Simulation summary

luzonite Cu<sub>3</sub>AsS<sub>4</sub>, P atom occupying an As lattice site (P<sub>As</sub>), 1 out of 4; HSE06 (remark: doubtful: it includes the strain energy of another functional's geometry); ΔE<sub>sub</sub>: -0.75 eV
γ′-Ni<sub>3</sub>Al, Zn atom occupying a Ni lattice site (Zn<sub>Ni</sub>), 1 out of 24; MACE-MPA-0 (machine-learned potential); ΔE<sub>sub</sub>: -0.09 eV
LiIrSn<sub>4</sub> (Fmmm), Cu atom occupying a Li lattice site (Cu<sub>Li</sub>), 1 out of 4; PBEsol; ΔE<sub>sub</sub>: 1.20 eV
V<sub>2</sub>O<sub>5</sub> (P-1), Ca atom occupying a vanadium lattice site (Ca<sub>V</sub>) (5-fold site), 1 out of 8; rVV10 (remark: doubtful); ΔE<sub>sub</sub>: 4.60 eV
WMoS<sub>2</sub>Se<sub>2</sub> (Pmn2<sub>1</sub>), vanadium atom occupying a W lattice site, 1 out of 4; r²SCAN (remark: doubtful: it includes the strain energy of another functional's geometry); ΔE<sub>sub</sub>: -0.28 eV
MgGa<sub>2</sub>SnAs<sub>4</sub> (I-42m), Hg atom occupying a Ga lattice site (Hg<sub>Ga</sub>), 1 out of 10; HSE06 (remark: doubtful: it includes the strain energy of another functional's geometry); ΔE<sub>sub</sub>: 1.83 eV
Au7Ag5 (C2/m), In substituting for Ag (next to 5 Ag and 7 Au), 1 in 15; HSE06; ΔE<sub>sub</sub>: -0.48 eV
hexagonal Ta<sub>2</sub>N (P-31m), Mo atom occupying a Ta lattice site (Mo<sub>Ta</sub>), 1 out of 18; r2SCAN+SOC; ΔE<sub>sub</sub>: 1.08 eV
Hg<sub>6</sub>S<sub>5</sub>Te (C2), Cl atom occupying a S lattice site (Cl<sub>S</sub>) (site 3 of 3), 1 out of 15; HSE06+D3(BJ) (remark: doubtful: it includes the strain energy of another functional's geometry); ΔE<sub>sub</sub>: 0.64 eV
Sc<sub>4</sub>PtCu<sub>2</sub>Ga (R-3m), Y atom occupying a Sc lattice site (Y<sub>Sc</sub>) (14-fold site), 1 out of 16; r²SCAN; ΔE<sub>sub</sub>: 0.25 eV
Cr3Si-type Nb<sub>3</sub>Si, Sb atom occupying a Nb lattice site (Sb<sub>Nb</sub>), 1 out of 24; r²SCAN; ΔE<sub>sub</sub>: 0.53 eV
argutite (GeO<sub>2</sub>), Nb atom occupying a Ge lattice site (Nb<sub>Ge</sub>), 1 out of 16; vdW-DF (remark: doubtful: it includes the strain energy of another functional's geometry); ΔE<sub>sub</sub>: -3.41 eV
Y<sub>2</sub>BiO<sub>2</sub> (I4/mmm), In atom occupying an Y lattice site (In<sub>Y</sub>), 1 out of 10; HSE06 (remark: doubtful: it includes the strain energy of another functional's geometry); ΔE<sub>sub</sub>: 5.35 eV
Ba3Ca3As2P4 (P-62m), Sb substituting for As, 1 in 6; PBEsol; ΔE<sub>sub</sub>: 0.28 eV
Hg<sub>2</sub>STe (I-42d), I atom occupying a S lattice site (I<sub>S</sub>), 1 out of 8; MS1 (remark: doubtful: it includes the strain energy of another functional's geometry); ΔE<sub>sub</sub>: -0.01 eV
CdHgSSe (Pm), Sb atom occupying a Cd lattice site (Sb<sub>Cd</sub>) (site 1 of 2), 1 out of 8; SevenNet-0 (machine-learned potential); ΔE<sub>sub</sub>: 1.08 eV
La<sub>3</sub>Pd<sub>2</sub>CuAl<sub>3</sub> (P31m), Zr atom occupying a La lattice site (Zr<sub>La</sub>), 1 out of 9; SevenNet-0 (machine-learned potential); ΔE<sub>sub</sub>: 0.36 eV
HfNi2Si2 (I4/mmm), Ag substituting for Hf, 1 in 5; OFR2 (remark: doubtful: it includes the strain energy of another functional's geometry); ΔE<sub>sub</sub>: 3.55 eV
K<sub>3</sub>NaAu<sub>2</sub>Sb<sub>2</sub> (Pm), Hg atom occupying an Au lattice site (Hg<sub>Au</sub>), 1 out of 8; r2SCAN+rVV10+SOC (remark: doubtful: it includes the strain energy of another functional's geometry); ΔE<sub>sub</sub>: 0.64 eV
wolframite-type MgMoO<sub>4</sub> (P2/c), Cr atom occupying a Mo lattice site (Cr<sub>Mo</sub>), 1 out of 4; r²SCAN; ΔE<sub>sub</sub>: 2.48 eV
C15 TiCo2 (Fd-3m), Cu substituting for Co, 1 in 16; AM05 (remark: doubtful: it includes the strain energy of another functional's geometry); ΔE<sub>sub</sub>: 0.67 eV
Sn2GeSi2 (C2/m), Sb substituting for Ge, 1 in 6; vdW-DF-cx (remark: doubtful: it includes the strain energy of another functional's geometry); ΔE<sub>sub</sub>: 0.78 eV
ZrCuGeAs (P4/nmm), Zn substituting for Cu, 1 in 8; PBEsol (remark: doubtful); ΔE<sub>sub</sub>: 0.56 eV
CaHfPd<sub>6</sub> (P4/mmm), Ba atom occupying a Ca lattice site (Ba<sub>Ca</sub>), 1 out of 4; r2SCAN+SOC (remark: doubtful: it includes the strain energy of another functional's geometry); ΔE<sub>sub</sub>: 1.00 eV